Simulation summary

formula, symmetry, system, method, remark, result
wurtzite gallium nitride, P63mc, "complex formed by Al at the Ga position and a native N interstitial, charge +2, C1 symmetry, local vibrational mode: the 7th highest of 8, in a phonon gap", DFT-r2SCAN, "its lab check passed, but had no case like this", isotope shift of the harmonic wavenumber (¹⁵N in place of ¹⁴N at the defect's N) -0.6 cm-1
short-circuited V(110)/wurtzite GaN(0001)/V(110) capacitor, -, "8 cation planes thick, bcc V strained to fit the film, single domain, at the interface that the polarization points toward", r²SCAN+rVV10, not checked against measurements; an interface reacted; the film reconstructed here, areal density of contacts from the film's N to the electrode's V 21.4 per nm²; shortest length of contacts from the film's N to the electrode's V 1.87 Å; mean length of contacts from the film's N to the electrode's V 1.95 Å; areal density of contacts from the film's Ga to the electrode's V 35.7 per nm²; shortest length of contacts from the film's Ga to the electrode's V 2.54 Å; mean length of contacts from the film's Ga to the electrode's V 2.87 Å
W on Mo's site in free-standing monolayer MoS2 (2H) under 2% biaxial tension, -, -, DFT-HSE06, -, most stable charge with Fermi level in mid gap 0.00 e; only stable charge 0.00 e
otherwise clean InP(110), -, "reaction CH3* → CH2* + H* (decomposition of an adsorbed fragment; the group's H moves to a surface P atom that is three or more bonds from its site, and its C atom bonds to a surface In atom that is two bonds from its site) at two bonded surface atoms (In-CH3 and P-H), 1.47 nm² cell", transition-state theory on HSE06-D3(BJ)//r²SCAN+rVV10, r2SCAN+rVV10 missed its lab check on barriers, log10 of the rate constant of crossing the barrier in s⁻¹ (400 °C) -9.2; log10 of the rate constant of crossing the barrier in s⁻¹ (550 °C) -5.2; log10 of the rate constant of crossing the barrier in s⁻¹ (700 °C) -2.5
unsupported 8-cation-layer HfO2 (101) slab cleaved from the tetragonal P42/nmc phase, -, "indexed with a = 3.6 Å, b = 3.6 Å, c = 5.2 Å, 4 × (O → 2 F) per 45 Å² surface cell on each side", r²SCAN+rVV10, not checked against measurements; it may have no barrier to the lower form; only metastable; the k-mesh can miss a band edge, ionisation energy (face with the higher vacuum level) 9.72 eV; ionisation energy (face with the lower vacuum level) 9.68 eV; electron affinity (face with the higher vacuum level) 4.77 eV; electron affinity (face with the lower vacuum level) 4.73 eV
Ge-Ge scission by OH⁻(aq) (Ge model cluster: Ge(GeH3)(OH)2-GeH3), -, "with 4 extra explicit water molecules and 1 M etchant, via an associative route", PBE0-D3(BJ)/SMD//B3LYP-D4, this method missed its lab check; the change with temperature is unreliable; ωB97M-V's barriers for Ge and SiGe are far above those from measured etch rates, "log10 of the Eyring rate per bond in s⁻¹ (80 °C, 1 mol/L of etchant) 1.3"
cubic IrAl, Pm-3m, "Fe diffusion via vacancies, substitutional on the Al site, paired with V_Al", optB86b-vdW on r²SCAN geometries, not checked against measurements, solute-vacancy binding energy (positive if they attract) -0.08 eV
amorphous Ga-Zn-O with Ga:Zn = 1:2, -, "Zn atom (with a share of the trapped electrons; neighbours O at 2.00, 2.18 and 2.19 Å; nearest metal Ga at 2.52 Å; 1.5 Å from the defect) at an O vacancy (charge 0; the missing O was bonded to 2 Ga and 1 Zn; nearest metals Zn at 1.5 Å, Ga at 1.9 Å, Ga at 2.4 Å, Zn at 3.2 Å and Zn at 3.4 Å)", DFT-r2SCAN, not checked against measurements; a learned potential made the glass; with the core hole its sign may differ, initial-state Zn 1s binding-energy shift (relative to its element's mean in the defect-free film) 1.02 eV; initial-state Zn 1s binding-energy shift (relative to the same atom without the defect) 0.66 eV
"(0001) surface of α-Al2O3, hydroxylated with 15.3 bridging OH per nm²", -, "reaction O-H* + WCl6 → O-WCl5* + HCl (first ligand exchange), cell area 1.37 nm²", r²SCAN+rVV10, not checked against measurements; other bonds change too, "reaction energy (from the separated reactants to the separated products) -0.78 eV; reaction energy (from the separated reactants to the adsorbed products, before desorption) -1.30 eV; desorption energy of the gaseous product 0.52 eV"
wurtzite AlN, P63mc, "C on N's site next to Mg on Al's site, charge +1, spin 1/2, about C1 symmetry, nucleus: N with 1 C at 1.59 Å and 3 Al at 1.83 to 1.99 Å, 1.59 Å from the atom with the most spin", DFT-HSE06, this charge is never the stable one, principal ¹⁴N hyperfine value (smallest in size) -2.55 MHz; principal ¹⁴N hyperfine value (middle in size) -3.38 MHz; principal ¹⁴N hyperfine value (largest in size) 12.2 MHz; core-polarization part of the isotropic ¹⁴N hyperfine coupling -4.18 MHz
amorphous In-Ga-Zn oxide (In:Ga:Zn = 2:1:3), -, "O atom (of a hydroxyl; neighbours Ga at 2.00 Å (which has 5 O), Zn at 2.04 Å (4 O), In at 2.35 Å (6 O); H at 0.974 Å; 0.97 Å from the defect) at interstitial H (charge +1; as a hydroxyl; nearest metals Ga at 2.4 Å, In at 2.5 Å, Zn at 2.6 Å, Zn at 2.7 Å and In at 3.2 Å)", r²SCAN with half a core hole, such values missed their lab check; a learned potential made the glass; includes a lasting rearrangement of the glass, shift of the onset of the O K-edge absorption (relative to the same atom without the defect) 1.86 eV; shift of the centroid of the O K-edge absorption (relative to the same atom without the defect) 1.41 eV
amorphous In-Ga-Zn-O (In:Ga:Zn = 1:3:6), -, "Ga atom (neighbours O at 1.84, 1.88 and 1.95 Å; H at 1.54 Å; nearest metal Zn at 2.86 Å; 1.54 Å from the defect) at an O vacancy holding one H (charge -1; as H on metal; the missing O was bonded to 2 Ga and 1 Zn; nearest metals Ga at 1.7 Å, Zn at 1.9 Å, Ga at 2.5 Å, Zn at 3.2 Å and Ga at 3.3 Å)", HSE06 ΔSCF on r²SCAN geometries, "not checked against measurements; a learned potential made the glass; it may ionize in a larger cell; metals trap two of the electrons, and in HSE06 such forms are almost never as stable as charge +1; without the cell's charged background, about 0.2 eV higher per unit of positive charge", core-level Ga 2p binding-energy shift (relative to its element's mean in the defect-free film) -0.06 eV